HISS predicts that a (112̄0)-oriented RbSbTe₂ surface in R3m (8.9 Å slab) has an E_vac − E_VBM of 4.57 eV.
DFT (PBEsol) gives a (010)-oriented surface of ZrTiO₄ (zirconium titanate) in P2/c (10.2 Å slab) an E_vac − E_VBM of 7.94 eV.
TASK gives an ultrathin sheet of CdSbI in P2₁/m (2-layer) an E_vac − E_VBM of 5.39 eV.
HSE06+D3 gives an ultrathin sheet of Cd₂SnBr₆ in C2/m (2-layer) an E_vac − E_VBM of 6.86 eV.
HSE03 predicts that the (11-20) surface of GaAlAsSb in R3m (8.4 Å film) has an E_vac − E_VBM of 5.21 eV.
DFT (r2SCAN) predicts that a (100)-oriented AlHfNbO₆ surface in P4₂nm (4.7 Å slab) has an E_vac − E_VBM of 7.86 eV.
DFT (PBEsol) predicts that a (100)-oriented In₂Ga₃PAs₄ surface in Imm2 (8.2 Å slab) has an E_vac − E_VBM of 4.98 eV.
hybrid DFT (HSE06) predicts that a (100)-oriented Ca₃HfZr₂N₆ surface in C2/m (14.1 Å slab) has an E_vac − E_VBM of 3.78 eV.
DFT (PBEsol) gives a (100)-oriented In₄GaP₂As₃ surface in C2 (14.0 Å slab) an E_vac − E_VBM of 4.56 eV.
N12 predicts that the (100) surface of BeHgZn3Te5 in Imm2 (4.3 Å film) has an E_vac − E_VBM of 4.78 eV.
N12 predicts that the (110) surface of InAlP2 in I-42d (8.0 Å film) has an E_vac − E_VBM of 5.40 eV.
hybrid DFT (HSE06) predicts that a (100)-oriented Li₄CuNBr₂ surface in Immm (9.1 Å slab) has an E_vac − E_VBM of 3.67 eV.
vdW-DF2 gives a (100)-oriented Ge₉C surface in Imm2 (3.8 Å slab) an E_vac − E_VBM of 5.18 eV.
r2SCAN+D3(BJ) predicts that a sheet of HfSe2 in R-3m (4 layers) has an E_vac − E_VBM of 5.86 eV.
DFT (PBEsol) predicts that a (110)-oriented Rb₂CdZn₂O₄ surface in C2/m (13.1 Å slab) has an E_vac − E_VBM of 4.11 eV.
WC predicts that a chlorine substitutional on sulfur (Cl_S) in a sheet of SrS₂O₆ (strontium dithionate) (with 7.14% chlorine) has an E_vac − E_VBM of 5.69 eV.